{"compound": "Lu3HgN", "space_group": "Pm-3m", "method": "DFT (r2SCAN)", "reflectance (450 nm) [%]": 53, "reflectance (550 nm) [%]": 49, "reflectance (633 nm) [%]": 49, "reflectance (650 nm) [%]": 47}
{"compound": "Ca2Pt6As", "space_group": "C2/m", "method": "DFT (r2SCAN)", "permittivity at 633 nm (ε1)": -6.7, "permittivity at 633 nm (ε2)": 18}
{"compound": "C12H8AgF6N6P", "space_group": "P-1", "method": "r²SCAN+rVV10", "mean Bader charge (Ag) [e]": 0.73, "mean Bader charge (C) [e]": 0.36, "mean Bader charge (P) [e]": 4.00, "mean Bader charge (N) [e]": -0.84, "mean Bader charge (H) [e]": 0.11, "mean Bader charge (F) [e]": -0.83}
{"compound": "Ba5Ga6F2", "space_group": "P-3c1", "method": "DFT (r2SCAN)", "electrons per atom (filled shells, Ba 5p)": 5.9, "band centre from the valence band top (filled shells, Ba 5p) [eV]": -14.03, "electrons per atom (filled shells, Ga 4s)": 1.3, "band centre from the valence band top (filled shells, Ga 4s) [eV]": -5.29, "electrons per atom (filled shells, Ga 4p)": 2.4, "band centre from the valence band top (filled shells, Ga 4p) [eV]": -1.86}
{"compound": "Ba3MgSn2", "space_group": "Ibam", "method": "r²SCAN + SOC", "valence spin splitting [meV]": 0.00, "valence spin splitting coefficient α [eV Å]": 0.00, "conduction spin splitting [meV]": 0.00, "conduction spin splitting coefficient α [eV Å]": 0.00}
{"compound": "Rb2(OH)I", "space_group": "P21/m", "method": "hybrid DFT (HSE06)", "calculated band gap [eV]": 4.6}
{"compound": "Pt2FeGa", "space_group": "P4/mmm", "method": "DFT (r2SCAN)", "states at the Fermi level per eV per atom of its element (Pt 5d)": 0.26, "states at the Fermi level per eV per atom of its element (Fe 3d)": 1.01, "states at the Fermi level per eV per atom of its element (Ga 4s)": 0.11, "states at the Fermi level per eV per atom of its element (Ga 4p)": 0.15}
{"compound": "K2CeThTe4", "space_group": "P2/m", "method": "r²SCAN+rVV10", "volume [Å³ per atom]": 37}
{"compound": "BaMgZnBi2", "space_group": "P3m1", "method": "r²SCAN+rVV10", "sunlight absorbed by an opaque piece [%]": 59, "daylight through a 10 nm film [%]": 29, "width of hyperbolic range [eV]": 0.00, "mean interband ε2 from 800 to 2500 nm": 3.5}
{"compound": "YMg2Ag2", "space_group": "I4/mmm", "method": "DFT (r2SCAN)", "volume [Å³ per atom]": 22}
{"compound": "Cu4Au3Zn4", "space_group": "Immm", "method": "DFT (r2SCAN)", "states at the Fermi level [per eV per atom]": 0.24}
{"compound": "WCrSi4", "space_group": "C2/m", "method": "DFT (r2SCAN)", "energy of formation [eV per atom]": -0.3}
{"compound": "SrCaPt", "space_group": "Pnma", "method": "DFT (r2SCAN)", "remark": "metallic, and in good metals electrons carry most of the heat", "bulk over shear modulus": 2.33, "longitudinal sound speed [km/s]": 3.34, "transverse sound speed [km/s]": 1.75, "mean sound speed [km/s]": 1.95, "Debye temperature [K]": 191, "minimum lattice thermal conductivity [W/(m K)]": 0.41}
{"compound": "MnIn(BF4)F2", "space_group": "C2", "method": "r²SCAN+U", "effective density of valence states at 300 K [per cm³]": 2.3e+20, "distance to the next valence band of its spin [eV]": 0.50, "distance to the valence top of the other spin [eV]": 0.24}
{"compound": "KMg4Mn6O15", "space_group": "Im-3m", "method": "r²SCAN+U", "volume [Å³ per atom]": 11}
{"compound": "NaMn2Cl5", "space_group": "Cmcm", "method": "r²SCAN+U+rVV10", "energy of formation [eV per atom]": -1.6}